Compound & Space group & Case & Theory & Remark & Result \\
\hline
SnMoS$_{4}$ & #38 & - & rVV10 & - & volume per atom 22 Å3/atom \\
RbCuSe & #194 & - & OFR2 & - & formation energy from the elements -0.7 eV/atom \\
Sr2CuAl & R3m & - & LDA & doubtful: it includes the strain energy of another functional's geometry & formation energy from the elements -0.1 eV/atom \\
AsTeS$_{2}$ & #1 & - & optB86b-vdW & - & calculated energy band gap 0.5 eV \\
Au$_{2}$In & #36 & - & PBEsol & without LO-TO splitting & highest-frequency Γ mode without LO–TO splitting 171 cm⁻¹ \\
LuWO$_{4}$ & #65 & - & HSE06 & - & volume per atom 13 Å3/atom \\
Ca$_{2}$CdAsSb & #36 & - & HSE06 & - & calculated energy band gap 1.3 eV \\
W$_{3}$MoRu$_{2}$ & #65 & - & r2SCAN & without LO-TO splitting & highest-frequency Γ mode without LO–TO splitting 250 cm⁻¹ \\
CsLiCdTeSe & #20 & - & SOGGA & - & volume per atom 30 Å3/atom \\
Zr$_{2}$GaC & #166 & - & r2SCAN & - & density 6.504 g cm⁻³; mean nearest-neighbor separation 2.467 Å; unit-cell parameter a 3.331 Å; c 21.05 Å; d$_{min}$(Ga–any atom) 2.951 Å \\
RbBiIn$_{2}$I$_{6}$ & #146 & - & TASK & - & CBM effective mass 1.79 m₀ \\
La2Ag2O5 & C2/m & -1.5% biaxial strain in the (100) plane & r2SCAN+D4 & - & volume per atom 15 Å3/atom \\
Be2Si2Bi3Sb & C2 & - & HSE06 & - & formation energy from the elements 0.2 eV/atom \\
LiBiS2 & R-3m & +1.5% biaxial strain in the (0001) plane & GW (G₀W₀@PBE) & - & calculated energy band gap 1.9 eV \\
TiTaAlC & #164 & - & LDA+SOC & doubtful: it includes the strain energy of another functional's geometry & formation energy from the elements -0.7 eV/atom \\
BaSrSi$_{4}$ & #20 & - & r2SCAN & - & formation energy from the elements -0.4 eV/atom \\